DFT results

Task: estimate the r2SCAN result for Y₂CuZn₃Al₄ in P4̄m2, No. 115.
Answer: reflectivity at 450 nm 54 %, reflectivity at 550 nm 54 %, reflectivity at 633 nm 52 % and reflectivity at 650 nm 52 %

Task: estimate the r2SCAN result for Cu7AgAu4 in C2/m.
Answer: reflectivity at 450 nm 55 %, reflectivity at 550 nm 65 %, reflectivity at 633 nm 71 % and reflectivity at 650 nm 73 %